DFT results

LiEuAlF6 [P21/c] by r2SCAN => ΔEf -3.80 eV atom⁻¹
orthorhombic perovskite caesium calcium iodide by r²SCAN+rVV10 => ΔEf -1.84 eV atom⁻¹